Computed values

| formula | space group | system | theory | result |
|---|---|---|---|---|
| Sr$_3$Si$_2$As$_4$ | C2/c | (001) facet | DFT-r2SCAN | surface energy 0.5 J m⁻² |
| olivine-type ScLiSiO$_4$ | - | (121) facet | DFT-r2SCAN | surface energy 1.3 J m⁻² |
| copper indium aluminum antimonide (CuIn$_3$Al$_8$Sb$_{12}$) | P1 | - | r2SCAN+rVV10 | net magnetization 0.0 μB per atom |
| Rh$_5$InGa$_4$ intermetallic | P4/mmm | - | DFT-r2SCAN | compression modulus 198 GPa |